Calculated properties

compound, space group, method, remark, highest-frequency Γ mode without LO–TO splitting [cm-1]
Ta4GeC3, P-43m, LDA, without LO-TO splitting, 700